Calculations on AgAl (space group P-6m2) (+0.8% biaxial strain in the (0001) plane) with LDA yield an ε_zz (z normal to the (0001) plane) of -0.808 %.

With GGA-PBE, we obtain for La2PbTiO6 (space group R-3) (+3.6% biaxial strain in the (0001) plane) an ε_zz (z normal to the (0001) plane) of -1.404 %.

With r²SCAN, we obtain for Mg2ZnO3 (space group P-3m1) (-1.2% biaxial strain in the (0001) plane) an ε_zz (z normal to the (0001) plane) of 0.588 %.

Calculations on GeSb2Te4 (GST-124) (space group R3m) ((0001) in-plane biaxial strain of -3%) with rev-vdW-DF2 yield an ε_zz (z normal to the (0001) plane) of 3.511 %.

With GGA-PBEsol, we obtain for intermetallic Fe5Co4Ni (space group R-3m) ((0001) in-plane biaxial strain of +0.75%) an ε_zz (z normal to the (0001) plane) of -0.423 %.

With r²SCAN, we obtain for La3AgGeS7 (space group P63) ((0001) in-plane biaxial strain of +2%) an ε_zz (z normal to the (0001) plane) of -1.594 %.

Calculations on Ga6N3P2As (space group P3m1) (+2.4% biaxial strain in the (0001) plane) with r²SCAN yield an ε_zz (z normal to the (0001) plane) of -1.140 %.

Calculations on Hf2ZrSe3Te3 (space group P3m1) (+1% biaxial strain in the (0001) plane) with PBE+D3(BJ) yield an ε_zz (z normal to the (0001) plane) of -0.420 %.

With GGA-PBEsol, we obtain for rhombohedral Sb (space group R-3m) (-0.5% biaxial strain in the (0001) plane) an ε_zz (z normal to the (0001) plane) of 0.537 %.

With rev-vdW-DF2, we obtain for CdI2-type iron diiodide ((0001) in-plane biaxial strain of -3%) an ε_zz (z normal to the (0001) plane) of 1.808 %.

With GGA-PBEsol, we obtain for K2TeO3 (potassium tellurate(IV)) (space group P-3) ((0001) in-plane biaxial strain of -1.5%) an ε_zz (z normal to the (0001) plane) of 0.823 %.

With GGA-PBE, we obtain for MoRe3S4Te4 (space group R3m) ((0001) in-plane biaxial strain of -1.5%) an ε_zz (z normal to the (0001) plane) of 1.218 %.

Calculations on aluminum bismuth oxide (AlBiO3) (space group R-3) ((0001) in-plane biaxial strain of +1.2%) with PBE+D3(BJ) (remark: doubtful: the reference from which the result counts may be unsound) yield an ε_zz (z normal to the (0001) plane) of -3.586 %.

Calculations on lead tin iodide (Pb2SnI6) (space group P-3m1) ((0001) in-plane biaxial strain of +1.5%) with rVV10 yield an ε_zz (z normal to the (0001) plane) of -1.589 %.

Calculations on titanium vanadium tantalum carbide (Ti2VTa2C5) (space group R-3m) ((0001) in-plane biaxial strain of +0.75%) with r²SCAN yield an ε_zz (z normal to the (0001) plane) of -0.438 %.

Calculations on ordered MgSe0.25Te0.75 (space group P3m1) ((0001) in-plane biaxial strain of -0.5%) with GGA-PBE yield an ε_zz (z normal to the (0001) plane) of 0.425 %.

With GGA-PBEsol, we obtain for SiGe (space group R3m) (+0.5% biaxial strain in the (0001) plane) an ε_zz (z normal to the (0001) plane) of -0.206 %.

With GGA-PBEsol, we obtain for SrCaMg4 (space group P63mc) (-4.5% biaxial strain in the (0001) plane) an ε_zz (z normal to the (0001) plane) of 3.703 %.

With PBE+D3(BJ), we obtain for Mo3ReS7Se (space group P3m1) ((0001) in-plane biaxial strain of -1%) an ε_zz (z normal to the (0001) plane) of 0.494 %.

Calculations on MoSeTe (space group P-6m2) ((0001) in-plane biaxial strain of +1.5%) with PBE+D3(BJ) yield an ε_zz (z normal to the (0001) plane) of -0.641 %.

Calculations on MnS (manganous sulfide) (space group R-3m) ((0001) in-plane biaxial strain of -2.4%) with GGA-PBEsol yield an ε_zz (z normal to the (0001) plane) of 2.304 %.

Calculations on Hf3Ti2N5 (space group R-3m) (-2.4% biaxial strain in the (0001) plane) with GGA-PBE yield an ε_zz (z normal to the (0001) plane) of 1.912 %.

Calculations on TlGaSSe (space group P3m1) ((0001) in-plane biaxial strain of +0.75%) with PBE+D3(BJ) yield an ε_zz (z normal to the (0001) plane) of -0.527 %.

With GGA-PBEsol, we obtain for ordered Sn0.3Ge0.6Si0.1 (space group R3m) ((0001) in-plane biaxial strain of -0.5%) an ε_zz (z normal to the (0001) plane) of 0.235 %.

With GGA-PBE, we obtain for manganese iron telluride (Mn2FeTe3) (space group R32) ((0001) in-plane biaxial strain of -1.5%) an ε_zz (z normal to the (0001) plane) of 1.832 %.

With LDA, we obtain for 24R-carborundum ((0001) in-plane biaxial strain of +1.2%) an ε_zz (z normal to the (0001) plane) of -0.248 %.

Calculations on indium gallium aluminum nitride (In5GaAlN7) (space group R3m) ((0001) in-plane biaxial strain of -1.2%) with GGA-PBE yield an ε_zz (z normal to the (0001) plane) of 0.680 %.

Calculations on WMo2 (space group P-3m1) (+2.4% biaxial strain in the (0001) plane) with r²SCAN yield an ε_zz (z normal to the (0001) plane) of -1.951 %.

Calculations on Cr5FeSe3Te3 (space group P3m1) ((0001) in-plane biaxial strain of -0.5%) with GGA-PBEsol yield an ε_zz (z normal to the (0001) plane) of 0.446 %.

With r²SCAN, we obtain for Mo2Ru2CP3 (space group P3m1) (+2.25% biaxial strain in the (0001) plane) an ε_zz (z normal to the (0001) plane) of -1.518 %.

With PBE+D3(BJ), we obtain for 2H-PbI2 (space group P-3m1) (-2.4% biaxial strain in the (0001) plane) an ε_zz (z normal to the (0001) plane) of 2.343 %.

With GGA-PBE, we obtain for indium gallium phosphide (In2GaP3) (space group P3m1) ((0001) in-plane biaxial strain of +1%) an ε_zz (z normal to the (0001) plane) of -0.536 %.